MACE-MPA-0 (machine-learned potential) run on GeHf2O6 (C2) finished: K0 = 58 GPa